Computed values

Task: estimate the r2SCAN+rVV10, from the optical spectrum result for hexagonal strontium nickel gallium silicide (Sr16NiGa4Si27) (P-6m2) (wavelength: 633, thickness: 10).
Answer: plasma energy of the free electrons 2.89 eV

Task: estimate the r2SCAN+rVV10, from the optical spectrum result for monoclinic neodymium scandium telluride (NdScTe6) (Pm).
Answer: plasma energy of the free electrons 2.67 eV

Q: What does r2SCAN+rVV10, from the optical spectrum give for rhombohedral rubidium silver oxide (Rb11Ag3O5) (R3m)?
A: The plasma energy of the free electrons is 2.54 eV.

Task: estimate the r2SCAN+rVV10, from the optical spectrum result for rhombohedral scandium tin sulfide (ScSnS2) (R-3m).
Answer: plasma energy of the free electrons 4.03 eV

Q: What does r2SCAN, from the optical spectrum give for orthorhombic Be12SiB6 (Pmm2)?
A: The plasma energy of the free electrons is 4.57 eV.

Q: What does r2SCAN, from the optical spectrum give for cubic scandium carbide (Sc2C3) (I-43d)?
A: The plasma energy of the free electrons is 1.50 eV.

Q: What does r2SCAN, from the optical spectrum give for orthorhombic platinum zinc gallium germanide (Pt2ZnGa2Ge) (Pnma)?
A: The plasma energy of the free electrons is 6.92 eV.

Task: estimate the r2SCAN+rVV10, from the optical spectrum result for Li7MgCu4Ge3Si (R3m).
Answer: plasma energy of the free electrons 5.94 eV

Q: What does r2SCAN+D4, from the optical spectrum give for monoclinic ZrTe2S (P2_1/m)?
A: The plasma energy of the free electrons is 1.90 eV.

Q: What does r2SCAN, from the optical spectrum give for cubic lithium copper gallium silicide (Li8Cu16GaSi7) (Fm-3m)?
A: The plasma energy of the free electrons is 6.95 eV.

Task: estimate the r2SCAN+rVV10, from the optical spectrum result for trigonal bismuth telluride (Bi7Te) (P-3m1).
Answer: plasma energy of the free electrons 1.51 eV

Q: What does r2SCAN, from the optical spectrum give for orthorhombic intermetallic Ni2Ir (Cmcm)?
A: The plasma energy of the free electrons is 3.83 eV.

Q: What does r2SCAN, from the optical spectrum give for Cs4Cu10Au5 (P4/n) (wavelength: 633, thickness: 10)?
A: The plasma energy of the free electrons is 2.62 eV.

Q: What does r2SCAN, from the optical spectrum give for TiMoRe2 (P4/mmm)?
A: The plasma energy of the free electrons is 5.42 eV.

Task: estimate the r2SCAN, from the optical spectrum result for U2Mo2C3 (C2/m) (wavelength: 633, thickness: 10).
Answer: plasma energy of the free electrons 2.05 eV

Task: estimate the r2SCAN+rVV10, from the optical spectrum result for KB4N4 (R3m).
Answer: plasma energy of the free electrons 2.58 eV

Q: What does r2SCAN, from the optical spectrum give for hexagonal strontium platinum antimonide (SrPtSb) (P-6m2)?
A: The plasma energy of the free electrons is 4.78 eV.

Q: What does r2SCAN, from the optical spectrum give for O3-NaTiO2 (R-3m)?
A: The plasma energy of the free electrons is 2.38 eV.

Task: estimate the r2SCAN, from the optical spectrum result for W (Im-3m).
Answer: plasma energy of the free electrons 7.52 eV
As measured, it has a plasma energy of 6.4 eV.

Q: What does r2SCAN, from the optical spectrum give for tetragonal intermetallic Na2LiAu2Sn2 (P-4m2)?
A: The plasma energy of the free electrons is 5.58 eV.

Task: estimate the r2SCAN, from the optical spectrum result for trigonal iron aluminum titanium nitride (FeAl2TiN4) (P3m1) (wavelength: 555, thickness: 200).
Answer: plasma energy of the free electrons 1.17 eV

Task: estimate the r2SCAN, from the optical spectrum result for Y14N9S5 (R-3m).
Answer: plasma energy of the free electrons 3.87 eV

Q: What does r2SCAN, from the optical spectrum give for orthorhombic intermetallic Ca7ZrIrZn (Cmcm) (wavelength: 633, thickness: 10)?
A: The plasma energy of the free electrons is 2.00 eV.

Q: What does r2SCAN, from the optical spectrum give for rhombohedral perovskite LaNiO3?
A: The plasma energy of the free electrons is 3.04 eV.

Q: What does r2SCAN, from the optical spectrum give for cubic intermetallic Li2MgGa (F-43m)?
A: The plasma energy of the free electrons is 6.42 eV.

Task: estimate the r2SCAN, from the optical spectrum result for tetragonal rubidium potassium oxide (Rb4K2O) (I4/mmm).
Answer: plasma energy of the free electrons 2.61 eV

Q: What does r2SCAN, from the optical spectrum give for tetragonal intermetallic Li5Sn2Bi (P4/nmm) (wavelength: 1550, thickness: 10)?
A: The plasma energy of the free electrons is 5.16 eV.

Q: What does r2SCAN, from the optical spectrum give for monoclinic Sc7O2N5 (C2/m)?
A: The plasma energy of the free electrons is 4.72 eV.

Task: estimate the r2SCAN, from the optical spectrum result for cubic intermetallic Li4YMg12Al12 (I-43m).
Answer: plasma energy of the free electrons 3.73 eV

Task: estimate the r2SCAN, from the optical spectrum result for cubic intermetallic MgCd3 (Pm-3m).
Answer: plasma energy of the free electrons 9.26 eV

Task: estimate the r2SCAN, from the optical spectrum result for tetragonal chromium dioxide (I4/m).
Answer: plasma energy of the free electrons 1.26 eV
Experimentally, CrO2 (rutile, P42/mnm) has a plasma energy of 2 eV (film, approximate, decoupled (unscreened) plasma energy, optical reflectivity).

Task: estimate the r2SCAN+rVV10, from the optical spectrum result for cubic protactinium monocarbide (Fm-3m).
Answer: plasma energy of the free electrons 5.76 eV